Computed values

According to ωB97M-V/C-PCM//B3LYP-D4, the aqueous oxidation of the Si-H bond of SiH(SiH3)2-H (a cluster model of silicon) by Cl2 (3 further explicit waters, etchant at 1 mol/L, one-step oxidation) (remark: this method missed its lab check) has a Gibbs free energy of activation ΔG‡ at 25 °C for the greatest climb from the reactants or any previously reached minimum of 58.9 kJ mol⁻¹ and a log₁₀(k_TST/s⁻¹) per bond (25 °C, [etchant] = 1 M) of 2.5.

According to LC-ωPBE-D3(BJ)/SMD//B3LYP-D4, the aqueous scission of the silicon–oxygen bond in SiF3-OSiH3 (a molecular model for SiO2) by HF in the presence of H3O⁺ (3 additional explicit water molecules, 1 M preassociated etchant, associative pathway) (remark: this method missed its lab check) has a Gibbs free energy of activation ΔG‡ at 25 °C for the greatest climb from the reactants or any previously reached minimum of 55.2 kJ mol⁻¹ and a decadic logarithm of the Eyring–Polanyi rate per bond in s⁻¹ at 25 °C with the pre-formed etchant complex at 1 mol dm⁻³ of 3.1.

According to ωB97M-V/SMD//B3LYP-D4, the aqueous-phase hydrolysis of the Ge-Si linkage by water in the Ge(SiH3)(OH)2-SiH3 cluster representing SiGe (neat H₂O, associative path, 3 added explicit H₂O) (remark: this method missed its lab check; ωB97M-V's barriers for Ge and SiGe are far above those from measured etch rates) has a Gibbs free energy of activation ΔG‡ at 25 °C for the greatest climb from the reactants or any previously reached minimum of 159.4 kJ mol⁻¹ and a log10(k_Eyring/s⁻¹) per bond at 25 °C in pure water of -15.1.

According to ωB97M-V/C-PCM//B3LYP-D4, the aqueous cleavage of the Si-Br bond of SiH3-Br by HF (3 further explicit waters, etchant at 1 mol/L, associative path) (remark: this method missed its lab check) has a Gibbs free energy of activation ΔG‡ at 25 °C for the greatest climb from the reactants or any previously reached minimum of 29.7 kJ mol⁻¹ and a log₁₀(k_TST/s⁻¹) per bond (25 °C, [etchant] = 1 M) of 7.6.

At the ωB97M-V/C-PCM//B3LYP-D4 level, the aqueous cleavage of the Sn-O bond of Sn(OH)3-OIn(OH)2(H2O) (a cluster model of an oxide of In, Ga, Zn or Sn, such as IGZO or ITO) by HF with H3O⁺ (reactants plus 3 explicit H2O, preformed etchant complex conc. 1 M, incoming group attaches to the metal first) (remark: this method missed its lab check; the metal has fewer neighbors than in many solids, so may react far more easily than its film; the metal may hold too few waters; ωB97M-V's barriers on metals are below measured ones; forms with a further bridge, which can be much lower, were left out) shows a Gibbs free energy of activation ΔG‡ at 25 °C for the greatest climb from the reactants or any previously reached minimum of 47.0 kJ mol⁻¹ and a decadic logarithm of the Eyring–Polanyi rate per bond in s⁻¹ at 25 °C with the pre-formed etchant complex at 1 mol dm⁻³ of 4.6.

At the ωB97M-V/SMD//B3LYP-D4 level, the reaction of aqueous HF2⁻ with Si(OSiH3)2(SiH3)-H (a cluster model of the native oxide on silicon) that breaks the Si-H bond (3 additional explicit water molecules, 1 M etchant, associative pathway, not the lowest path found) (remark: this method missed its lab check; rough, as a constrained structure stands in for a saddle) shows a Gibbs free energy of activation ΔG‡ at 25 °C for the greatest climb from the reactants or any previously reached minimum of 94.9 kJ mol⁻¹.

At the r²SCAN-D4/SMD//B3LYP-D4 level, F⁻ attack on a Si(OH)F2-OSiH3 cluster representing SiO2 with Si–O bond rupture in aqueous medium (3 extra explicit H2O, [etchant] = 1 M, associative pathway) (remark: this method missed its lab check) shows a Gibbs free energy of activation ΔG‡ at 25 °C for the greatest climb from the reactants or any previously reached minimum of 57.9 kJ mol⁻¹ and a log₁₀(k_TST/s⁻¹) per bond (25 °C, [etchant] = 1 M) of 2.7.

According to ωB97M-V/SMD//B3LYP-D4, the aqueous cleavage of the Si-O bond of Si(CH3)2(OH)-OSiH3 (a cluster model of a low-k organosilicate) by water (3 further explicit waters, in pure water, associative path) (remark: this method missed its lab check) has a Gibbs free energy of activation ΔG‡ at 25 °C for the greatest climb from the reactants or any previously reached minimum of 129.3 kJ mol⁻¹ and a log10(k_Eyring/s⁻¹) per bond at 25 °C in pure water of -9.9.